| Compound | Symmetry | Case | Functional | Remark | Result |
|---|---|---|---|---|---|
| magnesium oxide MgO | Fm-3m | Rh atom occupying a Mg lattice site | r²SCAN with HSE06 band edges | - | zero-phonon transition energy for hole capture by the q = 0 defect 3.86 eV; Franck–Condon relaxation energy on hole trapping by the 0 charge state 1.50 eV; average phonon energy ⟨ħω⟩ for hole trapping at a defect of charge 0 68 meV; lower-bound Huang-Rhys factor for capture of a hole by the defect with charge 0 22.0; classical barrier ΔE_b for non-radiative hole capture in the 0 charge state 0.92 eV; spectral width of the emission at room temperature (h⁺ capture, initial q = 0) 0.81 eV |
| ceria (CeO2) | - | F atom occupying an O lattice site | r²SCAN with HSE06 band edges + a polaron self-interaction correction | this method missed its lab check on levels | zero-phonon transition energy for hole capture by the q = 0 defect 3.17 eV; Franck–Condon relaxation energy on hole trapping by the 0 charge state 0.50 eV; average phonon energy ⟨ħω⟩ for hole trapping at a defect of charge 0 63 meV; lower-bound Huang-Rhys factor for capture of a hole by the defect with charge 0 7.9; classical barrier ΔE_b for non-radiative hole capture in the 0 charge state 3.56 eV; spectral width of the emission at room temperature (h⁺ capture, initial q = 0) 0.46 eV |
| diamond cubic Si | - | substitutional vanadium impurity | DD-RSH-CAM | not converged with the cell's size; this method missed its lab check on levels | ZPL (e⁻ capture at q = 0) 0.57 eV; E_rel (e⁻ capture at q = 0) 0.17 eV; average phonon energy ⟨ħω⟩ for electron trapping at a defect of charge 0 35 meV; lower bound on the Huang–Rhys factor S for electron capture in charge state 0 4.8; classical ΔE_b for nonradiative electron capture at charge 0 0.24 eV; peak emission energy E_em for electron capture at charge 0 (if radiative) 0.40 eV |
| tetragonal BaO3Ti | - | Co atom occupying a Ba lattice site | r²SCAN with HSE06 band edges | the perfect host is probably unstable at 0 K; this method missed its lab check on levels | zero-phonon transition energy for hole capture by the q = 0 defect 1.89 eV; Franck–Condon relaxation energy on hole trapping by the 0 charge state 1.29 eV; average phonon energy ⟨ħω⟩ for hole trapping at a defect of charge 0 44 meV; lower-bound Huang-Rhys factor for capture of a hole by the defect with charge 0 29.7; classical barrier ΔE_b for non-radiative hole capture in the 0 charge state 0.07 eV |
| yttrium aluminum nitride YAl3N4 | Cm | C atom occupying a N lattice site, ordered alloy, substitution at a 2a site surrounded by 2 aluminum and 2 yttrium atoms, on average 1.99 Å away | r²SCAN with HSE06 band edges | this method missed its lab check on levels | zero-phonon transition energy for hole capture by the q = -1 defect 2.25 eV; Franck–Condon relaxation energy on hole trapping by the -1 charge state 0.56 eV; average phonon energy ⟨ħω⟩ for hole trapping at a defect of charge -1 67 meV; lower-bound Huang-Rhys factor for capture of a hole by the defect with charge -1 8.4; classical barrier ΔE_b for non-radiative hole capture in the -1 charge state 1.26 eV; spectral width of the emission at room temperature (h⁺ capture, initial q = -1) 0.49 eV |
| Dy2O3 | Ia-3 | Sb on Dy's site, on the 8a site with 6 O neighbours at a mean 2.28 Å | r²SCAN with HSE06 band edges | - | zero-phonon transition energy for hole capture by the q = 0 defect 2.78 eV; Franck–Condon relaxation energy on hole trapping by the 0 charge state 1.19 eV; average phonon energy ⟨ħω⟩ for hole trapping at a defect of charge 0 52 meV; lower-bound Huang-Rhys factor for capture of a hole by the defect with charge 0 23.0; classical barrier ΔE_b for non-radiative hole capture in the 0 charge state 0.53 eV; spectral width of the emission at room temperature (h⁺ capture, initial q = 0) 0.67 eV |
| rutile F2Mg | P42/mnm | C atom occupying a F lattice site | DD-RSH-CAM | - | ZPL (e⁻ capture at q = +3) 7.61 eV; E_rel (e⁻ capture at q = +3) 2.58 eV; average phonon energy ⟨ħω⟩ for electron trapping at a defect of charge +3 96 meV; classical ΔE_b for nonradiative electron capture at charge +3 2.44 eV; peak emission energy E_em for electron capture at charge +3 (if radiative) 5.02 eV; PL band width W(300 K) for electron capture by the +3 state 1.20 eV |
| alpha-Al2O3 | R-3c | interstitial W | HSE06 | a lower state may be missing; the guest may have taken a host atom's site; this method missed its lab check on levels | zero-phonon transition energy for hole capture by the q = +2 defect 4.62 eV; Franck–Condon relaxation energy on hole trapping by the +2 charge state 2.86 eV; peak emission energy E_em for hole capture at charge +2 (if radiative) 1.76 eV; spectral width of the emission at room temperature (h⁺ capture, initial q = +2) 1.04 eV |
| wurtzite CdS | - | Ni atom occupying a Cd lattice site | r²SCAN+rVV10 with HSE06 band edges | this method missed its lab check on levels | ZPL (e⁻ capture at q = +1) 1.77 eV; E_rel (e⁻ capture at q = +1) 0.30 eV; average phonon energy ⟨ħω⟩ for electron trapping at a defect of charge +1 32 meV; lower bound on the Huang–Rhys factor S for electron capture in charge state +1 9.3; classical ΔE_b for nonradiative electron capture at charge +1 1.79 eV; PL band width W(300 K) for electron capture by the +1 state 0.31 eV |
| alpha-quartz O2Si | - | Sb atom occupying a Si lattice site | DD-RSH-CAM | a charge may not be stable; this method missed its lab check on levels | zero-phonon transition energy for hole capture by the q = 0 defect 5.85 eV; Franck–Condon relaxation energy on hole trapping by the 0 charge state 2.32 eV; average phonon energy ⟨ħω⟩ for hole trapping at a defect of charge 0 70 meV; lower-bound Huang-Rhys factor for capture of a hole by the defect with charge 0 32.9; classical barrier ΔE_b for non-radiative hole capture in the 0 charge state 1.34 eV; peak emission energy E_em for hole capture at charge 0 (if radiative) 3.53 eV |
| 2H-MoSe2 | P63/mmc | interstitial Al | DD-RSH-CAM | a lower state may be missing; this method missed its lab check on levels | ZPL (e⁻ capture at q = +2) 1.05 eV; E_rel (e⁻ capture at q = +2) 0.02 eV; peak emission energy E_em for electron capture at charge +2 (if radiative) 1.02 eV; PL band width W(300 K) for electron capture by the +2 state 0.08 eV |
| tausonite (O3SrTi) | - | Ge atom occupying a Sr lattice site | r²SCAN with HSE06 band edges | - | ZPL (e⁻ capture at q = +1) 1.75 eV; E_rel (e⁻ capture at q = +1) 1.53 eV; average phonon energy ⟨ħω⟩ for electron trapping at a defect of charge +1 49 meV; lower bound on the Huang–Rhys factor S for electron capture in charge state +1 31.0; classical ΔE_b for nonradiative electron capture at charge +1 0.01 eV |
| β-N4Si3 | P63/m | Pt atom occupying a Si lattice site | DD-RSH-CAM | - | zero-phonon transition energy for hole capture by the q = -2 defect 3.69 eV; Franck–Condon relaxation energy on hole trapping by the -2 charge state 0.76 eV; average phonon energy ⟨ħω⟩ for hole trapping at a defect of charge -2 89 meV; classical barrier ΔE_b for non-radiative hole capture in the -2 charge state 2.84 eV; peak emission energy E_em for hole capture at charge -2 (if radiative) 2.93 eV; spectral width of the emission at room temperature (h⁺ capture, initial q = -2) 0.63 eV |
| HfZrO4 | P21 | interstitial N, an ordered alloy | r²SCAN with HSE06 band edges | a lower state may be missing | ZPL (e⁻ capture at q = 0) 2.92 eV; E_rel (e⁻ capture at q = 0) 1.36 eV; PL band width W(300 K) for electron capture by the 0 state 0.75 eV |
| zincblende SeZn | F-43m | Si atom occupying a Se lattice site | DD-RSH-CAM | - | zero-phonon transition energy for hole capture by the q = -1 defect 1.69 eV; Franck–Condon relaxation energy on hole trapping by the -1 charge state 0.44 eV; average phonon energy ⟨ħω⟩ for hole trapping at a defect of charge -1 21 meV; lower-bound Huang-Rhys factor for capture of a hole by the defect with charge -1 20.4; classical barrier ΔE_b for non-radiative hole capture in the -1 charge state 0.90 eV; peak emission energy E_em for hole capture at charge -1 (if radiative) 1.25 eV |
| 2H-MoS2 | P63/mmc | interstitial W | HSE06 | a lower state may be missing; a charge may not be stable; this method missed its lab check on levels | zero-phonon transition energy for hole capture by the q = +1 defect 0.78 eV; Franck–Condon relaxation energy on hole trapping by the +1 charge state 0.06 eV; peak emission energy E_em for hole capture at charge +1 (if radiative) 0.73 eV; spectral width of the emission at room temperature (h⁺ capture, initial q = +1) 0.13 eV |
| zincblende GeSi | F-43m | Cr atom occupying a Si lattice site | HSE06 | this method missed its lab check on levels | zero-phonon transition energy for hole capture by the q = -1 defect 0.63 eV |
| α-OSn | P4/nmm | Ru interstitial | HSE06 | an unsure finite-size correction; a lower state may be missing; a charge may not be stable; this method missed its lab check on levels | ZPL (e⁻ capture at q = +2) 0.19 eV; E_rel (e⁻ capture at q = +2) 0.56 eV; average phonon energy ⟨ħω⟩ for electron trapping at a defect of charge +2 22 meV; classical ΔE_b for nonradiative electron capture at charge +2 0.06 eV |
| 4H-CSi | - | Mo interstitial | HSE06 | a lower state may be missing; this method missed its lab check on levels | zero-phonon transition energy for hole capture by the q = 0 defect 1.88 eV; Franck–Condon relaxation energy on hole trapping by the 0 charge state 0.40 eV; average phonon energy ⟨ħω⟩ for hole trapping at a defect of charge 0 82 meV; lower-bound Huang-Rhys factor for capture of a hole by the defect with charge 0 4.9; classical barrier ΔE_b for non-radiative hole capture in the 0 charge state 1.37 eV; peak emission energy E_em for hole capture at charge 0 (if radiative) 1.48 eV |
| tungstenite (S2W) | P63/mmc | Re atom occupying a W lattice site | DD-RSH-CAM | - | zero-phonon transition energy for hole capture by the q = 0 defect 1.06 eV; Franck–Condon relaxation energy on hole trapping by the 0 charge state 0.25 eV; average phonon energy ⟨ħω⟩ for hole trapping at a defect of charge 0 21 meV; lower-bound Huang-Rhys factor for capture of a hole by the defect with charge 0 11.9; classical barrier ΔE_b for non-radiative hole capture in the 0 charge state 0.67 eV; peak emission energy E_em for hole capture at charge 0 (if radiative) 0.81 eV |
| c-BN | - | Ta interstitial | r²SCAN with HSE06 band edges | a lower state may be missing; not converged with the cell's size; an unsure finite-size correction; a charge may not be stable | ZPL (e⁻ capture at q = +2) 3.77 eV; E_rel (e⁻ capture at q = +2) 1.52 eV; average phonon energy ⟨ħω⟩ for electron trapping at a defect of charge +2 58 meV; lower bound on the Huang–Rhys factor S for electron capture in charge state +2 26.2; classical ΔE_b for nonradiative electron capture at charge +2 0.83 eV; PL band width W(300 K) for electron capture by the +2 state 0.78 eV |
| sinoite (N2OSi2) | - | Ta interstitial | HSE06 | a lower state may be missing; a charge may not be stable; this method missed its lab check on levels | zero-phonon transition energy for hole capture by the q = +1 defect 3.52 eV; Franck–Condon relaxation energy on hole trapping by the +1 charge state 0.84 eV; average phonon energy ⟨ħω⟩ for hole trapping at a defect of charge +1 85 meV; lower-bound Huang-Rhys factor for capture of a hole by the defect with charge +1 9.8; classical barrier ΔE_b for non-radiative hole capture in the +1 charge state 2.15 eV; peak emission energy E_em for hole capture at charge +1 (if radiative) 2.68 eV |
| t-O2Zr | - | Sb atom occupying a Zr lattice site | r²SCAN with HSE06 band edges | this method missed its lab check on levels | zero-phonon transition energy for hole capture by the q = -1 defect 3.16 eV; Franck–Condon relaxation energy on hole trapping by the -1 charge state 1.09 eV; average phonon energy ⟨ħω⟩ for hole trapping at a defect of charge -1 56 meV; lower-bound Huang-Rhys factor for capture of a hole by the defect with charge -1 19.6; classical barrier ΔE_b for non-radiative hole capture in the -1 charge state 0.98 eV; spectral width of the emission at room temperature (h⁺ capture, initial q = -1) 0.65 eV |
| LiNbO3-type LiO3Ta | - | Ni interstitial | HSE06 | a lower state may be missing; a charge may not be stable; this method missed its lab check on levels | ZPL (e⁻ capture at q = +3) 4.03 eV; E_rel (e⁻ capture at q = +3) 1.38 eV; average phonon energy ⟨ħω⟩ for electron trapping at a defect of charge +3 72 meV; lower bound on the Huang–Rhys factor S for electron capture in charge state +3 19.1; classical ΔE_b for nonradiative electron capture at charge +3 1.27 eV; peak emission energy E_em for electron capture at charge +3 (if radiative) 2.65 eV |